First-principles data

| crystal | case | method | mean BEC of Ce [e] | mean BEC of Hf [e] | mean BEC of O [e] |
|---|---|---|---|---|---|
| monoclinic (P21/c) HfO2 with Ce on 6.25% of the cation sites | clamped to the polar phase's (001) plane at -3% biaxial strain, in its own lowest orientation, one quasi-random Hf30Ce2O64 cell | r2SCAN+rVV10 | 5.53 | 5.19 | -2.60 |